Calculated properties

We ran PBEsol ΔSCF on r2SCAN+rVV10 geometries on a surface Si atom (bonded to 3 Si, and to Br of the adsorbate; 0.3 Å below the adsorbate-free surface's top heavy atom) beside reacted SiBr4 (split into Br3Si (on Si) and Br (on Si)) on bare Si(100) in the p(2×2) buckled-dimer reconstruction (coverage 0.85 per nm²) (remark: its lab check passed, but had no case like this; other products may be lower) and found that its silicon 2p3/2 ionisation energy referred to the adsorbate-free surface's vacuum level after calibration against a single measured line is 105.06 eV and its Si 2p3/2 relative binding energy (substrate line set to zero) is 0.71 eV. We ran r2SCAN ΔSCF on r2SCAN+rVV10 geometries on a surface Si atom (bonded to 3 N, and to O of the adsorbate; 1.4 Å below the adsorbate-free surface's top heavy atom) beside reacted atomic O (turned into H2NO (with NH2 from the slab, on Si)) on β-Si$_{3}$N$_{4}$(0001) (6.0 NH$_{2}$/nm², 6.0 NH/nm²) (coverage 0.67 per nm²) (remark: its lab check passed, but had no case like this; other products may be lower) and found that its silicon 2p3/2 ionisation energy referred to the adsorbate-free surface's vacuum level after calibration against a single measured line is 105.06 eV, its Si 2p3/2 relative binding energy (substrate line set to zero) is 0.39 eV, its ΔBE_initial(Si 2p3/2) vs. substrate peak is 0.14 eV and its final-state (screening) contribution to the Si 2p3/2 binding energy shift from the substrate line is 0.25 eV. When a Si atom (in C4H11O2Si; bonded to 2 O and C, and to O of the surface) of the adsorbed product of the step O-Si(nPr)(OMe)2* + H2O → O-Si(nPr)(OH)(OMe)* + MeOH (earlier: Si(nPr)(OMe)3 binds at O-H and loses OMe as MeOH) on α-cristobalite SiO$_{2}$(101) surface with 4.9 single silanol groups per nm² (coverage 0.61 per nm²) is calculated with HSE06 ΔSCF on r2SCAN+rVV10 geometries (remark: its lab check passed, but had no case like this; the product may have lower forms), the silicon 2p3/2 ionisation energy referred to the adsorbate-free surface's vacuum level after calibration against a single measured line is 107.82 eV and the Si 2p3/2 relative binding energy (substrate line set to zero) is -0.87 eV. We ran RPBE ΔSCF on r2SCAN+rVV10 geometries on a surface Si atom (bonded to 2 Co and 2 Si, and to N of the adsorbate; level with the adsorbate-free surface's top heavy atom; one of 2 alike) beside intact adsorbed NH on clean Si-Co-Si trilayer-terminated CoSi$_{2}$(111) (coverage 0.91 per nm²) (remark: its lab check passed, but had no case like this; a bond of the surface opens) and found that its Si 2p3/2 core-level binding energy relative to E$_{F}$ (calibrated against one experimental peak) is 99.49 eV and its Si 2p3/2 relative binding energy (substrate line set to zero) is 0.00 eV. We ran PBEsol ΔSCF on r2SCAN+rVV10 geometries on a Si atom (in C8H20N2Si; bonded to 2 N, and to 2 Ru of the surface) of reacted SiH2(NHtBu)2 (split into C8H21N2Si (on Ru) and H (on Ru)) on bare Ru(0001) (coverage 0.63 per nm²) (remark: its lab check passed, but had no case like this; other products may be lower) and found that its Si 2p3/2 core-level binding energy relative to E$_{F}$ (calibrated against one experimental peak) is 100.20 eV. When a Si atom (bonded to 3 H, and to Si and Ti of the surface) of intact adsorbed Si2H6 on bare (001) surface of C54-TiSi$_{2}$ (coverage 0.64 per nm²) is calculated with PBEsol ΔSCF on r2SCAN+rVV10 geometries (remark: its lab check passed, but had no case like this; the thin slab distorts; the surface is metastable, as it has a lower form; partly dissociated, with a bond stretched by over 18%; at best metastable, as a reacted form is lower), the Si 2p3/2 core-level binding energy relative to E$_{F}$ (calibrated against one experimental peak) is 99.96 eV and the Si 2p3/2 relative binding energy (substrate line set to zero) is 0.80 eV. When a Si atom (bonded to 2 N and 2 C) of intact adsorbed SiMe2(NMe2)2 on bare Mo(110) (coverage 0.89 per nm²) is calculated with RPBE ΔSCF on r2SCAN+rVV10 geometries (remark: its lab check passed, but had no case like this; at best metastable, as a reacted form is lower; the hole is probably overscreened in this small cell), the Si 2p3/2 core-level binding energy relative to E$_{F}$ (calibrated against one experimental peak) is 102.05 eV. We ran PBEsol ΔSCF on r2SCAN+rVV10 geometries on a Si atom (in Cl2HSi; bonded to H and 2 Cl, and to Si of the surface) of reacted SiHCl3 (split into Cl2HSi (on Ni and Si) and Cl (on Si)) on clean NiSi(010) slab (Miller indices referred to the Pnma cell with b shortest) (coverage 0.89 per nm²) (remark: its lab check passed, but had no case like this; the thin slab distorts; the surface is metastable, as it has a lower form; other products may be lower) and found that its Si 2p3/2 core-level binding energy relative to E$_{F}$ (calibrated against one experimental peak) is 101.34 eV and its Si 2p3/2 relative binding energy (substrate line set to zero) is 1.58 eV. We ran RPBE ΔSCF on r2SCAN+rVV10 geometries on a Si atom (in ClSi; bonded to Cl, and to O and 2 Ir of the surface) of reacted SiH3Cl (split into ClSi (on Ir and O), 2 × H (on Ir) and OH (with O from the slab, with no bond to the surface)) on (2×2) phase of fcc-site O on Ir(111) at 1/4 ML coverage (coverage 0.98 per nm²) (remark: its lab check passed, but had no case like this; other products may be lower) and found that its Si 2p3/2 core-level binding energy relative to E$_{F}$ (calibrated against one experimental peak) is 100.94 eV. When a Si atom (in F2Si; bonded to 2 F, and to Si and Ge of the surface) of reacted SiF2 (inserted into a surface Ge-Si bond) on H/Si$_{0.5}$Ge$_{0.5}$(100)-(2×1) with two H per dimer, one on each atom (coverage 0.82 per nm²) is calculated with HSE06 ΔSCF on r2SCAN+rVV10 geometries (remark: its lab check passed, but had no case like this; one random arrangement of the alloy; other products may be lower), the silicon 2p3/2 ionisation energy referred to the adsorbate-free surface's vacuum level after calibration against a single measured line is 106.34 eV and the Si 2p3/2 relative binding energy (substrate line set to zero) is 2.34 eV. We ran PBEsol ΔSCF on r2SCAN+rVV10 geometries on a Si atom (in SiH3; bonded to 3 H, and to 2 Zr of the surface) of reacted Si2H6 (split into SiH3 (on O) and SiH3 (on Zr)) on clean m-ZrO$_{2}$(-111) (coverage 0.75 per nm²) (remark: its lab check passed, but had no case like this; other products may be lower) and found that its silicon 2p3/2 ionisation energy referred to the adsorbate-free surface's vacuum level after calibration against a single measured line is 104.31 eV.